GeN4Si2 (space group Pm, monoclinic), (001) in-plane biaxial strain of +2% | HSE06@PBE | theoretical bandgap: 4.50 eV
Ca4NbPS8 (space group C2/m, monoclinic) | HSE06 | theoretical bandgap: 0.00 eV